DFT results

compound  symmetry  method  result
Tl2RuBr6  P4/mnc  r2SCAN+rVV10  sizes of spin moments (with spin-orbit coupling, Ru) 1.31 μB
Sc6AgGa5  Cmmm  DFT-r2SCAN  colour CIELAB (L*) 79; colour CIELAB (a*) 1; colour CIELAB (b*) 3; colour CIELAB (C*) 3